formula, space group, system, theory, remark, result
Rb2MnV4O13 (rubidium manganese vanadium oxide), I4mm, -, r2SCAN, -, net magnetic moment μ 0.15 μ_B/atom
calcite CaCO3, R-3c, +1.5% shear strain between [1-100] and [0001], r2SCAN, doubtful, average electron effective mass 1.80 m_e
In2Ga4ScAlO12, P1, -, PBEsol, -, computed smallest direct gap 2.157 eV
SnSi3, P3m1, -1.6% biaxial strain in the (0001) plane, r2SCAN, -, volume per atom 22.9 Å3/atom
WNbCSi, R3m, -, PW91, -, computed band-gap energy 0.00 eV
ordered Ge0.75Si0.25, P63mc, -, PBEsol, -, lowest q = 0 optical phonon frequency ν_opt (minus sign if imaginary) 49.83 cm-1
MoTaTe4 (molybdenum tantalum telluride), P-6m2, -, rev-vdW-DF2, -, crystal density 8.356 g/cc; average nearest-neighbor distance 2.768 Å; lattice parameter a 3.606 Å; cell length c 13.89 Å; average distance from the Ta site to its 6 nearest neighbors 2.792 Å
SnHfMoSe6 (tin hafnium molybdenum selenide), P3m1, -, LDA, doubtful: it includes the strain energy of another functional's geometry, ΔE_f -0.63 eV atom⁻¹